Calculations on orthorhombic ZnBiI in Cmcm, no. 63 (+1.6% uniaxial deformation along [001], cell otherwise fixed) with MACE-MPA-0+D3(BJ) (machine-learned potential) (remark: without LO-TO splitting) yield a highest zone-center phonon of 167 cm-1.
With r²SCAN+rVV10, we obtain for tetradymite (Bi2Te2S) in R-3m (remark: without LO-TO splitting) a highest zone-center phonon of 203 cm-1.
With DFT (PBEsol), we obtain for tetragonal Zn2OSe in I-42d, no. 122 (remark: without LO-TO splitting) a highest zone-center phonon of 449 cm-1.
With PET-OMat-S (machine-learned potential), we obtain for hexagonal ScTeH in P-6m2, no. 187 (remark: without LO-TO splitting) a highest zone-center phonon of 828 cm-1.
With DFT (r2SCAN), we obtain for CdZn3Se4 in P-4m2 (remark: without LO-TO splitting) a highest zone-center phonon of 231 cm-1.
With MACE-MPA-0 (machine-learned potential), we obtain for trigonal ZrCo2P2 in P-3m1, no. 164 (remark: without LO-TO splitting) a highest zone-center phonon of 374 cm-1.
With PET-OMat-S (machine-learned potential), we obtain for orthorhombic TaCrMn in Imma, no. 74 (remark: without LO-TO splitting) a highest zone-center phonon of 359 cm-1.
With DFT (PBEsol), we obtain for orthorhombic SrCa2SSe2 in Immm, no. 71 (remark: without LO-TO splitting) a highest zone-center phonon of 223 cm-1.